ScInTe2 [Cm] by DFT (LDA) => cell volume per atom 28.5 Å³ per atom
Ta2Nb2CN [Imm2, no. 44] by DFT (r2SCAN) (remark: doubtful) => electron-phonon interaction constant lambda 1.575, electronic MFP λe (T = 300 K) 0.906 nm
PdInSb [Fmmm, no. 69], fixed AgInSb cell by LDA (VWN) => electronic DOS in a window of about ±0.2 eV centered on the Fermi energy 0.446 states/eV per atom
MgPb2I6 [C2/m] by optB88-vdW => theoretical energy band gap 2.47 eV